Computed values

At the r²SCAN+rVV10 level, the band of the bend of SiH bonded to three Si (2 modes per cell) at the reacting site after the step Si-H* + HfBr4 → Si-HfBr3* + HBr on hydrogen-terminated silicon (100)-(2×1) with one hydrogen atom at each end of every dimer (in-plane cell area of 1.2 nm²) (remark: not checked against measurements; this method's intensities are noisy on Si and Ge, and weak ones by twofold or more; the product may have lower forms) shows an IR intensity per cell from the dynamic dipole normal to the surface of 0.3 km/mol.
According to r²SCAN with HSE06 band edges + a polaron self-interaction correction, Mg on Ti's site in tetragonal PbTiO3 (P4mm) (remark: the host's gap is unsure) has a transition level ε(1-/2-) measured from the VBM of 0.29 eV and a transition level ε(1-/2-) measured down from the CBM of 2.77 eV.
According to DLPNO-CCSD(T)/CBS//B3LYP-D4 plus ωB97M-V/SMD solvation with no outer waters, the reaction [MoO2(OH)2(H2O)] + C4H6O6 ⇌ [MoO2(C4H5O6)(OH)(H2O)] + H2O in aqueous solution (ligand, in any protonation state: L-tartrate) (remark: not checked against measurements, and ωB97M-V/SMD's mean absolute error on binding constants is 8.1 log units) has a common logarithm of the reaction equilibrium constant at 25 °C of 3.7.
According to r²SCAN, a Si dangling bond (backed by two C and one N) near the interface of nitrided SiO2 on 4H-SiC(11-20) (0.6 Å into the 4H-SiC from interface 2, total charge -1, reaction: Si-H → H in one of that atom's back bonds) (remark: one path at one site in one model; the bonds that change differ from those named; the same calculation in HSE06 missed its lab check) has an energy of the transition state relative to the neutral passivated site alone and an electron at the conduction edge of 4H-SiC of 3.03 eV and an energy of the final state relative to the neutral passivated site alone and an electron at the conduction edge of 4H-SiC of 2.76 eV.
According to CCSD(T)//ωB97X-D3(BJ), the gas-phase dissociative ionization e⁻ + ZnMe(vinyl) → ZnMe⁺ + C2H3 + 2 e⁻ (remark: not checked against measurements) has a 0 K thermochemical threshold energy of 10.84 eV.
At the r²SCAN with half a core hole level, an O atom (neighbours In at 2.11 Å (which has 5 O), In at 2.25 Å (6 O), In at 2.27 Å (6 O), In at 2.39 Å (6 O)) in amorphous InGaZnO4 (cooled at 270 K/ps) (defect-free, quenched sample 3, 1 eV broadening, energy scale calibrated to ZnO's measured peak) (remark: not checked against measurements; a learned potential made the glass) shows a X-ray absorption cross-section σ at O K-edge peak 1 of 3 of 1.23 Mb, an oxygen K-edge photoabsorption cross section at peak 2 of 3 of 1.15 Mb and a photoabsorption cross-section σ at the 3rd of 3 O K-edge peaks of 0.40 Mb.
According to PBE0-D3(BJ)//ωB97X-D3(BJ), the gas-phase dissociative ionization e⁻ + SnMeBr2 → SnMeBr + Br⁺ + 2 e⁻ (remark: not checked against measurements) has a 0 K thermochemical threshold energy of 13.86 eV.
At the GGA-PBEsol level, the hcp Ru(0001)/12.3 N atoms per nm²/hcp Ru(0001) junction (written bottom/top, parallel close-packed rows) (remark: the same calculation in r2SCAN missed its lab check; an idealized interface) shows a W_sep at the weakest cut of 2.62 J m⁻².
According to ωB97M-V//ωB97X-D3(BJ), the gas-phase dissociative ionization e⁻ + SiMe2(NiPr2) → SiMe2 + NiPr2⁺ (rearranged) + 2 e⁻ (remark: not checked against measurements) has a 0 K thermochemical threshold energy of 7.76 eV.
According to DD-r²SCAN, the F–H complex (F_i–H_i) in baddeleyite-type HfO2 (total spin moment of 1 μB in the -1 charge state and 0 μB in the -2 charge state, with a metastable structure in the -1 charge state) (remark: one charge is never the lowest (negative U); the pair isn't bound at some charges; the host also self-traps holes; such values missed their lab check) has a classical (Franck-Condon) emission energy for radiative hole capture at charge -2 of 1.54 eV and a vertical photoionization energy for hole emission from charge state -1 of 5.46 eV.
According to r²SCAN, 6.25 cat% Al-doped t-HfO2 (P42/nmc) with charge-compensating vacancies on 1.56% of the oxygen sites and dopants filling, one after another, neighboring cation layers normal to the polar-phase b axis (no applied stress or strain, modeled with a Hf30Al2O63 cell) (remark: not checked against measurements; the tetragonal cell is distorted, and is tetragonal only on average; the cell is held, and may deform if free) has a mean optical dielectric constant of 4.61.
At the harmonic transition-state theory on RPBE//rev-vdW-DF2 level, the reaction Ni(iPr-amd)* → Ni* + iPr-amd* on Ni-terminated δ-Ni2Si(100) (axes b < a < c) (iPr-amd: N,N'-diisopropylacetamidinate) shows a log10 of the rate constant of the forward reaction in s⁻¹ at 200 °C of 10.9, a log10 of the rate constant of the forward reaction in s⁻¹ at 300 °C of 11.2, a log10 of the rate constant of the forward reaction in s⁻¹ at 400 °C of 11.5 and a log10 of the site-normalized backward rate constant in s⁻¹ at unit coverages, 300 °C of 8.8.
At the r²SCAN level, the Σ5 (001) twist grain boundary in rock-salt HfN (remark: not checked against measurements; the cut leaves faces that lie above the crystal's plain ones) shows a work of separation of 1.62 J m⁻².
At the HSE level, host Zn-O bond close to the interface of an amorphous Al2O3 film on amorphous InGaZn4O7 (0.2 Å into the amorphous Al2O3 from interface 1, total charge 0, reaction: among the atoms of Zn-O + HF, a step that breaks Zn-O, O-H, O-Al, Al-O, Al-O, Al-O, Al-O and F-H and forms Ga-O, O-Al, O-Al, O-Al, Al-O, Al-F, Al-O, Al-O, Al-O, Al-F, Al-O and O-H) (remark: one path at one site in one model; a more direct path may be much lower; an end point may not be fully relaxed; may include a change elsewhere in the stack; more than one step, with one saddle converged; the path dips below its start; not checked against measurements) shows a forward reaction barrier of 0.23 eV.
At the optB88-vdW//rev-vdW-DF2 level, SiF(CH3)2* → SiFCH3* + CH3* on Mo(110) (remark: the same calculation in rev-vdW-DF2 missed its lab check) shows an energy barrier for the surface reaction from the adsorbed initial state of 0.56 eV.
According to r²SCAN, the 180° wall between polar domains on the (31-40) plane of wurtzite AlP (IDB* structure, kink-kink separation 3.5 cells, kink-mediated wall motion using the existing kinks, ε_biax = -3% (⊥ polar axis)) (remark: not checked against measurements) has a domain wall energy of 274.6 mJ/m², a barrier to domain-wall propagation by one step, whole wall moving together of 143.7 mJ/m² and a polarization change across the domain wall of 197.1 μC cm⁻².
According to r²SCAN on r²SCAN+rVV10 geometries, a Hf atom (bonded to 4 Cl, and to O of the surface) of intact adsorbed HfCl4 on 0.25 ML O(fcc)/Ir(111)-(2×2) (surface coverage 0.98 nm⁻²) has a Bader charge on Hf in the ground state of 2.36 e, a Bader atomic charge q(Hf) in the core-hole final state, hole charge counted of 2.24 e and an increase in the adsorbate's Bader electron population with the core hole (an overestimate of the charge transfer) of 0.85.
According to HSE06-D3(BJ)//r²SCAN+rVV10, H2O adsorbed on a full inhibitor layer of acetic acid (bound by AcOH + OH* → C2H3O2* + H2O; 3.4 per nm²) on native oxide of tungsten, modeled as amorphous WO3 with 4.1 OH per nm² (A = 1.46 nm² per cell) (remark: r2SCAN+rVV10 missed its lab check on layers' densities and losses; one patch of a glass that a learned potential made) has an energy of molecular adsorption, with negative values meaning bound of -0.92 eV.
According to ωB97M-V//PBE0-D3(BJ), gaseous NbBr2 has an energy of the BS doublet above the quartet of 49.2 kJ mol⁻¹.
At the ωB97M-V//ωB97X-D3(BJ) level, the gas-phase dissociation Mo(EtCp)(CO)(NO)⁺ → Mo(CO)(NO)⁺ + EtCp (remark: not checked against measurements; the double hybrid and the other functionals disagree; spin-contaminated) shows a dissociation energy at 0 K of 4.84 eV.
According to r²SCAN, Al_W substitutional defect in amorphous W4N (average over sites) (remark: a learned potential made the glass) has a net Bader charge of Al of 1.75 e, an Al Bader volume of 6.7 Å^3, an atomic magnetic moment of Al of 0.0 μB and a nearest-neighbor distance of Al of 2.30 Å.
According to r²SCAN+rVV10, Mg/Si co-doped zinc-blende AlN (25% Mg and 25% Si, as fractions of cation sites) (no applied stress, one SQS realization with cell contents Al24Mg12Si12N48) has an ECN(Al) of 3.8, an average bond length l_av of Al of 1.885 Å, an ECN(Si) of 3.9, an average bond length l_av of Si of 1.768 Å, an ECN(Mg) of 3.9 and an average bond length l_av of Mg of 2.025 Å.
At the GGA-PBEsol level, scandium-doped wurtzite AlN (16.7% of cation sites) ((0001) film, +1% epitaxial strain, one Al40Sc8N48 SQS supercell) (remark: the same calculation in r2SCAN+rVV10 missed its lab check) shows an electromechanical coupling factor kt² of 18.5 %.
At the HSE06+rVV10 on r²SCAN+rVV10 geometries level, one Ga adatom on free-standing monolayer h-BN with a four-atom hole (one N and its three neighbours) whose 6 rim atoms are replaced by O (adatom binding site, substrate supercell of 68 atoms) shows a highest occupied level relative to vacuum on the atom side of -2.73 eV and an E_LUMO vs. vacuum level on the side with the atom of -1.54 eV.
At the rev-vdW-DF2 level, the coincidence interface of Cu(111) with two sheets of graphene (lattice-matched at 12:13 surface cells with a 16.1° twist, mismatch strain of -1.5% and -1.5% taken up by graphene) (remark: not checked against measurements; an idealized interface) shows a work of cleavage in Cu, interfacial layer retained at the interface of 2.67 J m⁻².
According to RPBE-D3//r²SCAN+rVV10, acetylacetone (enol) adsorbed on fluorinated monoclinic ZrO2(-111), with 18.0 F per nm² (intact molecule, surface coverage 0.75 nm^-2) (remark: not checked against measurements; the surface is metastable, as it has a lower form; a bond of the surface opens) has a binding energy to the surface (negative if bound) of -0.91 eV.
According to DFT-LDA, polar orthorhombic (Pca21) HfO2 with Mg on 9.38% of the cation sites and compensating vacancies on 4.69% of the O sites (no applied stress, one SQS realization with cell contents Hf29Mg3O61) (remark: not checked against measurements) has a mean optical dielectric constant of 4.94.
According to PBE0-D3(BJ) on r²SCAN+rVV10 geometries, one H2O molecule in normal-density amorphous SiO2 generated by bond switching (remark: not checked against measurements; the glass is a bond-switching model; in some cells a lower path may be missing) has a median permeation barrier over 5 cells (highest point on the lowest-barrier path through the glass, relative to the free gas) of 0.18 eV and a diffusion energy barrier ΔE_diff (top of the easiest pathway through the glass, with the lowest-energy site as zero), median value for 5 cells of 0.67 eV.
At the r²SCAN level, polar orthorhombic (Pca21) HfO2 with Zr on 75% of the cation sites (stress-free, one quasi-random Zr24Hf8O64 cell, lowest unconstrained path found for polarization reversal in 32 formula units) (remark: not checked against measurements; its saddle is one of uniform reversal) shows a switching barrier E_b of 50.2 meV per formula unit.
At the HSE level, Sn replacing In, plus added H, near the interface of an amorphous Al2O3 layer on amorphous In3GaZn2O8 (within non-crystalline Al2O3, 0.0 Å from interface no. 1) (remark: one site in one model) shows a net spin moment of the cell at charge +2 of 0.00 μB.
According to PBE0-D3(BJ)//ωB97X-D3(BJ), the reactant complex of the gas-phase abstraction Ru(CH3)Cp(CO)2 + OH → Ru(CH2)Cp(CO)2 + H2O (doublet spin state) (remark: not checked against measurements) has a relative enthalpy ΔH at 298 K (isolated reactants taken as zero) of -12.4 kJ mol⁻¹.
At the RPBE//rev-vdW-DF2 level, the reaction SiI2OH* → SiIOH* + I* on Ru/Si-terminated CsCl-type RuSi(110) shows an energy barrier for the surface reaction from the adsorbed initial state of 0.20 eV.